First-principles data

Calculations on a defect pair of K in an interstitial position and a C dopant on an O site in low quartz (silica) (charge -1, atom: Si with 3 O at 1.64 to 1.68 Å and 1 C at 1.75 Å, part of the defect) with r2SCAN ΔSCF (remark: such values missed their lab check; the frozen core may make Si's shifts 10 to 20% too large) yield a Si 2p binding energy shift with respect to the pristine bulk of -2.01 eV, an initial-state contribution to the Si 2p core-level shift relative to the perfect crystal of -1.55 eV and a final-state contribution to the Si 2p core-level shift relative to the perfect crystal of -0.46 eV.
Calculations on a Si atom (bonded to 1 N at 1.76 Å and 3 Si at 2.35 to 2.47 Å; 1.3 Å from the defect's centre; 0.7 Å into the Si from the interface) at an O vacancy (charge 0; 0.5 Å into the amorphous Si2N2O from the interface) in a stack of Si₂N₂O-on-silicon system with (001) substrate orientation with r2SCAN ΔSCF on HSE06 geometries (remark: atoms' shifts narrowly missed their lab check; one small model of the interface; the frozen core made Si's shifts 12% too large in test molecules) yield a Si 2p binding energy shift with respect to the average in the interior of defect-free silicon of 0.81 eV.